{"formula": "monoclinic ZrO2", "sg": "P21/c", "case": "Ca on Zr's site next to a vacancy of O, charge +1, spin 1/2, on the O site with 3 Zr at a mean 2.09 Å, about C1 symmetry, nucleus: Zr with 7 O at 2.05 to 2.25 Å, 2.25 Å from the atom with the most spin", "xc": "DD-PBE0 on HSE06 geometries", "remark": "this charge is never the stable one", "⁹¹Zr quadrupole coupling constant CQ [MHz]": -30.3, "site spin magnetisation (Voronoi-cell integration) [electrons]": -0.014}
{"formula": "HfZrO4", "sg": "Pc", "case": "W on Hf's site, polar orthorhombic phase, Hf and Zr in alternate (001) planes, charge -1, spin 3/2, about C1 symmetry, nucleus: Zr with 7 O at 2.05 to 2.24 Å, 3.41 Å from the atom with the most spin", "xc": "PBEsol on HSE06 geometries", "remark": "not checked against measurements; the sign means little, as η is near 1", "⁹¹Zr quadrupole coupling constant CQ [MHz]": -17.2}